Calculated properties

r²SCAN predicts that a (100)-oriented surface of BiLa<sub>2</sub>N [P4/nmm, tetragonal] (thickness t = 7.2 Å) has an average DOS within approximately ±0.2 eV of the Fermi level of 0.275 states/eV per atom.

HSE06 gives a Bi dopant on an Al site in double perovskite strontium aluminum tantalate (sublattice concentration 1/4) (remark: doubtful: it includes the strain energy of another functional's geometry) a substitutional energy of 8.7 eV.

HSE06 gives Se substituting for O (next to 2 Si) in K2NiF4-type Ca2SiO4 [I4/mmm] (5% Se) an a of 3.743 Å, a unit-cell parameter c of 11.48 Å, an average distance from the dopant site to its 2 nearest neighbors of 2.319 Å and a relative change in volume per atom of 8.681 %.

optPBE-vdW predicts that the (100) surface of Rh2AgGa2 [P4/mbm] (3.5 Å film) (remark: doubtful: it includes the strain energy of another functional's geometry) has a surface energy of 1.5 J m⁻².

rev-vdW-DF2 gives the neutral H interstitial in CoNi<sub>6</sub>Pt [P-6m2, hexagonal] (24-atom supercell, elemental reference states) (remark: doubtful: it includes the strain energy of another functional's geometry) a defect formation enthalpy ΔH<sub>f</sub> of 0.1 eV.

OFR2 gives BeGeN2 [I-42d] an electron effective mass m* of 0.37 mₑ.

r2SCAN+rVV10 gives a Cd dopant on a Ga site (site 3 of 4) in CaGa<sub>8</sub>Ni<sub>4</sub> [C2/m, monoclinic] (sublattice concentration 1/16) a substitutional energy of 0.8 eV.

SG4 gives a Li dopant on an Ag site in AgTi<sub>2</sub> [I4/mmm, tetragonal] (sublattice concentration 1/9) an average DOS within approximately ±0.4 eV of the Fermi level of 0.846 states/eV per atom.

r²SCAN gives a (110)-oriented surface of epsilon-dititanium nitride (thickness t = 10.4 Å) a workfunction of 3.6 eV.

r²SCAN gives a Ta dopant on a Zr site (site 1 of 2) in S<sub>8</sub>SnZr<sub>4</sub> [R-3m, rhombohedral] (sublattice concentration 1/8) an average DOS within approximately ±0.4 eV of the Fermi level of 0.404 states/eV per atom.

HSE06 gives CoHf<sub>3</sub> [Cmcm, orthorhombic] an average DOS within approximately ±0.4 eV of the Fermi level of 0.821 states/eV per atom.

OFR2 gives IrPt<sub>2</sub>RhSc<sub>2</sub>Zn<sub>2</sub> [P-4m2, tetragonal] an average DOS within approximately ±0.4 eV of the Fermi level of 0.392 states/eV per atom.

HISS predicts that a (001)-oriented surface of HgRbSbSe<sub>3</sub> [P2<sub>1</sub>/c, monoclinic] (thickness t = 8.4 Å) has an ionization potential of 5.1 eV.

PBEsol predicts that a Co dopant on a Nb site in Nb<sub>3</sub>S<sub>4</sub> [P6<sub>3</sub>/m, hexagonal] (sublattice concentration 1/12) has an average DOS within approximately ±0.4 eV of the Fermi level of 0.435 states/eV per atom, an electron spin polarization in an energy window around E<sub>F</sub> of -8.85 %, a total magnetic moment per cell of 1.45 μ_B and a largest local spin magnetic moment μ<sub>spin</sub> of 1.302 μ_B.

PBEsol predicts that Sr4Te3S [Pm-3m] has a m<sub>h</sub>* (harmonic average over directions) of 0.342 mₑ, a G<sub>VRH</sub> of 23.83 GPa, an E<sub>VRH</sub> of 59.23 GPa, a highest Γ-point phonon frequency of the simulation cell of 148.2 cm-1, an excess enthalpy over a mechanical mixture of Fm-3m SrTe and Fm-3m SrS of 68.97 meV atom⁻¹ and a VRH Poisson's ratio of 0.243.

PBEsol predicts that a Mn dopant on a vanadium site (12-fold site) in LaOSe<sub>2</sub>V [C2/m, monoclinic] (sublattice concentration 1/6) has an average DOS within approximately ±0.4 eV of the Fermi level of 0.549 states/eV per atom, an electron spin polarization in an energy window around E<sub>F</sub> of 86.62 %, a total magnetic moment per cell of 14.09 μ_B and a largest local spin magnetic moment μ<sub>spin</sub> of 3.423 μ_B.